[DFT-r2SCAN] chalcopyrite zinc silicon arsenide: total magnetic moment per atom = 0.00 Bohr magnetons per atom
[DFT-r2SCAN] trigonal Co₂Al in P3̄m1, (011̄2) facet: work function φ = 4.86 eV
[DFT-r2SCAN] FeNiSi in Pnma: shear modulus = 85 GPa, E = 219 GPa
[DFT-r2SCAN] CaFe4Al8 in I4/mmm: formation enthalpy = -0.30 eV atom⁻¹